r2SCAN with HSE06 band edges gives Ce on Mg's site in MgCN2 [R-3m] a (+2/+1) charge transition level above the VBM of 0.84 eV, a (+2/+1) charge transition level below the CBM of 4.24 eV, a (-1/-2) charge transition level above the VBM of 4.93 eV, a (-1/-2) charge transition level below the CBM of 0.15 eV, a (-2/-3) charge transition level above the VBM of 5.05 eV and a (-2/-3) charge transition level below the CBM of 0.03 eV.

Experiment gives Ge (Fd-3m) a defect level above the valence band of 0.01 eV (for Ga, acceptor, approximate value) and a defect level above the valence band of 0.0104 eV (for Ga, acceptor). DD-RSH-CAM predicts that a Ga substitutional in 4H-Ge (site 4f at 1/3 2/3 0.16) has a (0/-1) charge transition level above the VBM of 0.02 eV and a (0/-1) charge transition level below the CBM of 0.49 eV.